| Crystal | Symmetry | System | Functional | Remark | Result |
|---|---|---|---|---|---|
| La2Sc2Bi2P | I4/mmm | - | DFT (PBEsol) | - | lowest optical phonon at the zone centre (negative if imaginary) 50.01 cm⁻¹ |
| (110)-oriented LaScGa2 surface | Fm-3m | 12.5-Å-thick slab | DFT (PBEsol) | - | density of states within about 0.2 eV of the Fermi level 0.728 states/eV per atom |
| GeSi15 | Pmm2 | neutral v_Si defect (site 8 of 11), 32-site supercell, μ_Si at the Si-rich limit | r²SCAN-L | doubtful: it includes the strain energy of another functional's geometry | formation energy 3.8 eV |
| (010)-oriented Sc3Hf2ZrN6 surface | C2/m | 9.5-Å-thick slab | TM | doubtful: it includes the strain energy of another functional's geometry | surface energy 3.3 J/m² |
| KScTl2I6 | R3 | neutral Cu interstitial, 30-atom cell | DFT (PBEsol) | - | net spin moment of the cell 1 μB; largest spin moment on one atom 0.256 μB |
| (001)-oriented YSc2Te4 surface | C2/m | 12.8-Å-thick slab | r2SCAN meta-GGA | - | theoretical band gap 0.0 eV |
| (100)-oriented Ga2AlNP2 surface | I-4m2 | 7.3-Å-thick slab | HSE06 hybrid DFT | - | surface energy 0.8 J/m² |
| RuIr6Ga | P4/mmm | Zn substituting for Ga, 1 in 4 | HSE06 hybrid DFT | - | density of states within about 0.4 eV of the Fermi level 0.473 states/eV per atom |